Q: What does DFT-PBE give for the (001) B1 titanium monocarbide surface (slab thickness = 6.4 Å)?
A: The calculated VBM–CBM gap is 0.0 eV.

Q: What does DFT-PBEsol give for the (001) Mo2W surface (space group Fmmm, #69) (slab thickness = 20.2 Å)?
A: The calculated VBM–CBM gap is 0.0 eV.

Task: estimate the HSE06@PBE result for the (110) facet of caesium chloride (CsCl) (space group Pm-3m, #221) (slab thickness = 14.0 Å).
Answer: ionization energy 6.4 eV
Experimentally, CsCl (Pm-3m) has an ionisation energy of 7.71 eV (photoelectric threshold).

Task: estimate the optB88-vdW result for a sheet of SeTaTe (space group R3m, #160) (N = 4 layers).
Answer: calculated VBM–CBM gap 0.0 eV

Q: What does MACE-MPA-0 (machine-learned potential) give for the (001) As2CoLi2Mn surface (space group P-4m2, #115) (slab thickness = 6.2 Å)?
A: The γ_surf is 0.3 J m-2.

Q: What does rVV10 give for the (0001) beta-trisilicon tetranitride surface (slab thickness = 7.3 Å)?
A: The ionization energy is 5.9 eV.

Q: What does DFT-PBEsol give for gamma′-AlCo3?
A: The crystallographic density Dx is 7.715 g/cm3, the mean distance to the closest neighbouring atom is 2.494 angstrom, the cell parameter a is 3.527 angstrom, the Al–neighbour distance averaged over the 12 closest atoms is 2.494 angstrom and the Co–neighbour distance averaged over the 12 closest atoms is 2.494 angstrom.

Task: estimate the DFT-PBE result for PbSe5Sn4 (space group I4/mmm, #139).
Answer: bulk modulus B0 48 GPa

Task: estimate the DFT-r2SCAN result for a sheet of Sc2Sb2SeS2Te3 (remark: doubtful).
Answer: ionization energy 5.6 eV

Q: What does DFT-PBEsol give for Co substituting for Mn in Cu2Sb-type MnAlGe (space group P4/nmm) (12.5% Co)?
A: The DOS within ~0.4 eV of EF is 0.524 states/eV per atom, the spin polarization near the Fermi level is -34.42 %, the net spin magnetisation per cell is 11.22 μ_B and the maximum spin magnetic moment on a single atom is 1.857 μ_B.

Task: estimate the SevenNet-0+D3(BJ) (machine-learned potential) result for the neutral H(i) defect in cadmium(II) oxide (CdO) (space group F-43m, #216) (32-site supercell, μ_O at the O-rich limit).
Answer: defect formation enthalpy ΔHf -0.5 eV

Q: What does DFT-PBEsol give for the (100) surface of Re2RuPtSi2 (space group Pmn21) (5.9 Å film)?
A: The γ_surf is 2.7 J m-2.

Q: What does r2SCAN+D3(BJ) give for a sheet of GeSn2Te6?
A: The ΔEf is 0.0 eV per atom.

Q: What does SevenNet-0 (machine-learned potential) give for a sheet of SSeTi (space group P3m1, #156) (1-layer-thick film) (remark: doubtful: it includes the strain energy of another functional's geometry)?
A: The ΔEf is -1.2 eV per atom.

Q: What does HSE06@PBE give for the (010) GaIn2P3 surface (space group Imm2, #44) (slab thickness = 18.2 Å)?
A: The calculated minimum direct energy gap is 1.818 eV.

Task: estimate the DFT (LDA) result for a sheet of I3S2SbSn2 (space group Cmc2_1, #36) (1-layer-thick film).
Answer: average electron effective mass 0.31 m0